DFT results

- monoclinic C₂H₅N₄O₃PZn [P2₁/c]: r2SCAN with spin–orbit coupling VB spin splitting 0.00 meV, spin-splitting coefficient αVB 0.00 eV Å, SOC-induced conduction-band spin splitting 0.00 meV, CB spin-splitting coefficient α 0.00 eV Å
- monoclinic PbGeI₄ [C2/m]: r2SCAN with spin–orbit coupling VB spin splitting 0.00 meV, spin-splitting coefficient αVB 0.00 eV Å, SOC-induced conduction-band spin splitting 0.00 meV, CB spin-splitting coefficient α 0.00 eV Å
- monoclinic C₇H₁₂O₁₀SZn [Cc]: r2SCAN with spin–orbit coupling VB spin splitting 0.00 meV, SOC-induced conduction-band spin splitting 0.00 meV
- tetragonal ordered LiZr₀.₅Ti₀.₅RhSn [P4̄m2]: r2SCAN with spin–orbit coupling VB spin splitting 2 meV, spin-splitting coefficient αVB 0.06 eV Å, SOC-induced conduction-band spin splitting 0.00 meV
- Sr6PbO8 [Fm-3m]: r2SCAN with spin–orbit coupling VB spin splitting 0.00 meV, spin-splitting coefficient αVB 0.00 eV Å, SOC-induced conduction-band spin splitting 0.00 meV, CB spin-splitting coefficient α 0.00 eV Å
- hexagonal ScZn₃P₃ [P6₃/mmc]: r2SCAN with spin–orbit coupling VB spin splitting 0.00 meV, spin-splitting coefficient αVB 0.00 eV Å, SOC-induced conduction-band spin splitting 0.00 meV, CB spin-splitting coefficient α 0.00 eV Å
- orthorhombic AuSbSe [Pca2₁]: r2SCAN with spin–orbit coupling VB spin splitting 88 meV, SOC-induced conduction-band spin splitting 15 meV
- orthorhombic SrGa₂Te₂Se₂ [Cccm]: r2SCAN with spin–orbit coupling VB spin splitting 0.00 meV, spin-splitting coefficient αVB 0.00 eV Å, SOC-induced conduction-band spin splitting 0.00 meV, CB spin-splitting coefficient α 0.00 eV Å
- monoclinic Cs₂TeO₂F₄ [C2/m]: r2SCAN with spin–orbit coupling VB spin splitting 0.00 meV, spin-splitting coefficient αVB 0.00 eV Å, SOC-induced conduction-band spin splitting 0.00 meV, CB spin-splitting coefficient α 0.00 eV Å
- orthorhombic Ba₂ZnHfS₅ [Cmc2₁]: r2SCAN with spin–orbit coupling VB spin splitting 0.00 meV, SOC-induced conduction-band spin splitting 0.00 meV
- monoclinic Y₂Ag₃BiS₆ [C2/m]: r2SCAN with spin–orbit coupling VB spin splitting 0.00 meV, spin-splitting coefficient αVB 0.00 eV Å, SOC-induced conduction-band spin splitting 0.00 meV, CB spin-splitting coefficient α 0.00 eV Å
- tetragonal Ba₄Ce₃O₁₀ [I4/mmm]: r2SCAN with spin–orbit coupling VB spin splitting 0.00 meV, spin-splitting coefficient αVB 0.00 eV Å, SOC-induced conduction-band spin splitting 0.00 meV, CB spin-splitting coefficient α 0.00 eV Å
- monoclinic Ba₃La₂UP₆ [C2/m]: r2SCAN with spin–orbit coupling VB spin splitting 0.00 meV, spin-splitting coefficient αVB 0.00 eV Å, SOC-induced conduction-band spin splitting 0.00 meV, CB spin-splitting coefficient α 0.00 eV Å
- triclinic C₁₉H₁₃N [P1̄]: r2SCAN with spin–orbit coupling VB spin splitting 0.00 meV, spin-splitting coefficient αVB 0.00 eV Å, SOC-induced conduction-band spin splitting 0.00 meV, CB spin-splitting coefficient α 0.00 eV Å
- monoclinic C₆H₁₄Cl₂Na₂O₉S₂ [C2/c]: r2SCAN with spin–orbit coupling VB spin splitting 0.00 meV, spin-splitting coefficient αVB 0.00 eV Å, SOC-induced conduction-band spin splitting 0.00 meV, CB spin-splitting coefficient α 0.00 eV Å
- AgCuZrSe3 [Cmcm]: r2SCAN with spin–orbit coupling VB spin splitting 0.00 meV, spin-splitting coefficient αVB 0.00 eV Å, SOC-induced conduction-band spin splitting 0.00 meV, CB spin-splitting coefficient α 0.00 eV Å